| formula | case | functional | remark | result |
|---|---|---|---|---|
| the reaction Al(C2H5)3Br* → Al(C2H5)3* + Br* on Al-terminated Al3Ta(110) | - | RPBE//rev-vdW-DF2 | this method puts whole depositions too far uphill | ΔE_rxn (species adsorbed separately) 0.01 eV |
| bare Mo(110) | reaction Hf(NMe2)4 → C8H23HfN4* + H* (by C-H scission; Hf(NMe2)4 = tetrakis(dimethylamido)hafnium) at a full inhibitor layer of bis(dimethylamino)dimethylsilane (bound by SiMe2(NMe2)2 → SiC6H17N2* + ½ H2; 2.0 per nm²), less one molecule per cell,, 1.54 nm² cell | optB88-vdW//r2SCAN+rVV10 | not checked against measurements; the inhibitors move aside, over an unknown barrier | reaction energy to the adsorbed products, relative to the separated reactants -1.70 eV |
| clean Si(001)-(2×1) with its surface layer replaced by Ge | reaction As (adatom) + Ge (top layer) → As (top layer) + Ge (adatom) (an adatom's exchange into the top layer), 2.36 nm² simulation cell | HSE06-D3(BJ)//r2SCAN+rVV10 | not checked against measurements | energy of the products relative to the reactants -0.13 eV; reaction energy into the product at the optimal site identified -0.28 eV |
| pristine (100) surface of TiN | reaction [C2H5O]* + MoCl5 → Cl* + [C2H5O]MoCl4 at a full inhibitor layer of ethanol (bound by EtOH → C2H5O* + ½ H2; 6.7 per nm²), less one molecule per cell,, 1.78 nm² periodic slab model | optB88-vdW//r2SCAN+rVV10 | not checked against measurements | E(separated products) − E(separated reactants) -0.14 eV |
| otherwise H-covered Si(001)-2×1 | reaction Cl* + H* → HCl(g) (recombinative desorption; both atoms leave one Si atom) with both atoms from the first of two neighbouring top atoms that aren't dimerised (SiH-Cl and SiH-H), 2.36 nm² cell | HSE06-D3(BJ)//r2SCAN+rVV10 | not checked against measurements | net reaction energy to the desorbed, separated products 2.45 eV; energy of reaction to the adsorbed products (desorption not included) 2.13 eV; desorption energy of the gas-phase product 0.32 eV |
| amidine formation on Ru(10-15) via Me-amd(ad) + N2H4(ad) → HMe-amd(ad) + NH2NH(ad) | HMe-amd: N,N'-dimethylacetamidine, Me-amd: N,N'-dimethylacetamidinate | r2SCAN+rVV10//rev-vdW-DF2 | not checked against measurements | ΔE_rxn (species adsorbed separately) -0.12 eV |
| splitting of chemisorbed AlHCl2 into adsorbed AlCl2 and a hydrogen adatom on Al-terminated Al3Ti(110) | - | r2SCAN+rVV10//rev-vdW-DF2 | this method puts whole depositions too far uphill | ΔE_rxn (species adsorbed separately) 0.05 eV |
| bare (110) face of tungsten | reaction Mo(CO)6 → Mo(CO)5* + CO* at a full inhibitor layer of thiophene (bound by thiophene → C4H4S*; 2.7 per nm²), less one molecule per cell,, 1.48 nm² periodic slab model | rev-vdW-DF2//r2SCAN+rVV10 | not checked against measurements; other bonds change too | reaction energy to the adsorbed products, relative to the separated reactants -3.48 eV |